HISS gives Ti substituting for P in SrSnP2O8 (C2/m) (1 in 6) a calculated gap between the highest occupied and lowest unoccupied levels of 3.792 eV, a net spin magnetisation per cell of 1 μ_B and a maximum local spin moment of 0.826 μ_B. DFT (PBEsol) predicts that sulfur on the oxygen site (site 3 of 3) in monoclinic Fe1 K1 O6 Ti2 (C2/c, no. 15) (1 in 24) (remark: not the ground state) has a substitution energy E<sub>sub</sub> of 2.9 eV. GAM predicts that a neutral vacant oxygen site in quadruple perovskite Fe<sub>4</sub>Cu<sub>3</sub>CdO<sub>12</sub> (40-atom cell) has a mean density of states in a window of roughly ±0.4 eV centred on E<sub>F</sub> of 0.339 states/eV per atom, a spin polarization P close to the Fermi level of -5.61 %, a net spin magnetisation per cell of 28.13 μ_B and a maximum local spin moment of 3.584 μ_B. r²SCAN+D3(BJ)-ATM gives the (1 1 0) facet of cubic Mo1 V1 (Fd-3m, no. 227) (17.2 Å film) a mean density of states in a window of roughly ±0.2 eV centred on E<sub>F</sub> of 0.896 states/eV per atom. DFT (PBEsol) gives the (1 0 0) facet of tetragonal Fe8 Sn1 (I4/mmm, no. 139) (11.3 Å film) (remark: doubtful) a γ<sub>surf</sub> of 3.0 J/m2. HSE12s gives neutral rhodium on the tungsten site (site 2 of 2) in orthorhombic Ir2 Rh1 W1 (Amm2, no. 38) (32-atom cell) a mean density of states in a window of roughly ±0.4 eV centred on E<sub>F</sub> of 0.590 states/eV per atom. HSE06 hybrid DFT predicts that neutral iridium on the yttrium site (next to 2 Fe, 10 Ga, 3 Ir and 2 Y) in orthorhombic Fe1 Ga4 Ir1 Y2 (Amm2, no. 38) (32-atom cell, from the pure elements) (remark: not the ground state; doubtful: it includes the strain energy of another functional's geometry) has a defect formation energy of 2.6 eV. r2SCAN meta-GGA gives a neutral I vacancy in a sheet of Sc2S2BrI (36-atom cell) (remark: doubtful) a workfunction of 4.4 eV. HSE06 hybrid DFT gives a neutral Al-on-Fe antisite (site 2 of 4) in Ti3Fe8Al (P3m1) (36-atom cell) (remark: doubtful) a mean density of states in a window of roughly ±0.4 eV centred on E<sub>F</sub> of 0.356 states/eV per atom, a spin polarization P close to the Fermi level of -12.11 %, a net spin magnetisation per cell of 45 μ_B and a maximum local spin moment of 2.797 μ_B. DFT (PBEsol) gives tetragonal Mg2 Rh1 (I4/mmm, no. 139) a mean density of states in a window of roughly ±0.2 eV centred on E<sub>F</sub> of 0.327 states/eV per atom and a mean Fermi speed of 7.329 10⁵ m/s. HSE06 hybrid DFT predicts that the (1 0 0) facet of tetragonal Al3 V5 (I4/mmm, no. 139) (7.3 Å film) has a workfunction of 4.5 eV. HSE06 hybrid DFT predicts that bromine on the oxygen site (site 2 of 3) in Ruddlesden–Popper Sr<sub>3</sub>V<sub>2</sub>O<sub>7</sub> (1 in 28) has a net spin magnetisation per cell of 9 μ_B and a maximum local spin moment of 1.460 μ_B. PET-OMat-S (machine-learned potential) predicts that EuHCl (P4/nmm) has a B<sub>0</sub> of 38 GPa. DFT (PBEsol) gives a neutral vacant hafnium site (next to 6 S) in a sheet of Hf2 S5 Se1 Sn1 (27-atom cell, from the pure elements) a defect formation energy of 6.7 eV. DFT-LDA gives cubic PdSe<sub>2</sub> a mean density of states in a window of roughly ±0.4 eV centred on E<sub>F</sub> of 0.598 states/eV per atom. v2-sregTM gives TiPo (P63/mmc) a mean density of states in a window of roughly ±0.4 eV centred on E<sub>F</sub> of 0.814 states/eV per atom. HISS gives neutral indium on the aluminum site (site 4 of 4) in triclinic Al4 In2 P1 Sb5 (P1, no. 1) (24-atom cell) a calculated largest E<sub>g</sub> near the Fermi energy of 1.334 eV and a calculated gap between the highest occupied and lowest unoccupied levels of 1.334 eV. r²SCAN+SOC predicts that the (1 0 0) facet of monoclinic Mo1 Nb1 W4 (C2/m, no. 12) (3.9 Å film) has a mean density of states in a window of roughly ±0.2 eV centred on E<sub>F</sub> of 0.894 states/eV per atom. PET-OMat-S (machine-learned potential) predicts that hexagonal C2 Ga1 Mn4 Zn1 (P-6m2, no. 187) has a lowest optical-branch frequency at the BZ center (negative for an imaginary mode) of 81.64 cm^-1. rev-vdW-DF2 gives trigonal Bi1 Ge1 Te3 (P-31m, no. 162) a formation enthalpy of -0.2 eV per atom. HISS predicts that trigonal C3 In2 N3 Zr8 (P-3m1, no. 164) has a mean density of states in a window of roughly ±0.4 eV centred on E<sub>F</sub> of 0.202 states/eV per atom. DFT (PBEsol) gives the (10-10) facet of trigonal Mo1 P2 V1 (P-3m1, no. 164) (8.1 Å film) a mean density of states in a window of roughly ±0.2 eV centred on E<sub>F</sub> of 0.728 states/eV per atom. DFT-LDA gives cadmium on the thallium site (next to 2 At and 4 Br) in orthorhombic At1 Br3 Tl4 (Cmmm, no. 65) (1 in 16) (remark: doubtful: the moment doesn't fit the electron count, so bands are partly filled on this k-mesh) a net spin magnetisation per cell of 0.772 μ_B and a maximum local spin moment of 0.455 μ_B. HSE06 hybrid DFT predicts that a (110) film of Pd2AgGa (about 8 Å thick) has a mean density of states in a window of roughly ±0.2 eV centred on E<sub>F</sub> of 0.217 states/eV per atom.